Computed values

Compound & Case & Functional & Remark & Incremental reaction energy per added molecule (2.25 → 2.63 nm⁻², negative if exothermic) [eV] & Incremental reaction energy per added molecule (2.63 → 3.16 nm⁻², negative if exothermic) [eV] \\
\hline
(100) face of bare copper & ordered monolayer of the amine C10H6F17N (R-NH2 → RNH2*, R = 1H,1H,2H,2H-perfluorodecyl) & BEEF-vdW on rev-vdW-DF2 geometries & not checked against measurements; a small difference, which magnifies errors & -1.4 & -0.8 \\